crystal & space group & lab value & theory & compression modulus [GPa] \\
\hline
trigonal Ag$_2$Be$_6$GaAlO$_{10}$ & P$\bar{3}$m1 & - & r2SCAN meta-GGA & 198 \\
rhombohedral IrRh$_3$O$_6$ & R3, No. 146 & - & r2SCAN meta-GGA & 254 \\
tetragonal Mg$_2$C & P4$_2$/mnm, No. 136 & Mg2C (cubic, Fm-3m): bulk modulus = 87 GPa & r2SCAN meta-GGA & 86 \\
trigonal CdSiTe$_3$ & P-31m, No. 162 & - & r²SCAN+D3 & 30 \\
tetragonal GaBe$_2$NiFe$_2$ & P4/mmm, No. 123 & - & r2SCAN meta-GGA & 153 \\
monoclinic Y$_2$Gd$_2$O$_4$TeF$_2$ & P2$_1$/c, No. 14 & - & r2SCAN meta-GGA & 88 \\
Ti3WN4 & Pm-3m & - & r2SCAN meta-GGA & 322 \\
hexagonal Ta$_4$TiN$_6$ & P6$_3$22, No. 182 & - & r2SCAN meta-GGA & 299 \\